formula & space group & method & remark & enthalpy of formation [eV atom⁻¹] \\
\hline
In$_2$Ga$_3$As$_4$P & I$\bar{4}$m2, #119 & LAK & doubtful: it includes the strain energy of another functional's geometry & -0.45 \\
La$_2$SbO$_2$ & I4/mmm, #139 & DFT-PBEsol & - & -2.74 \\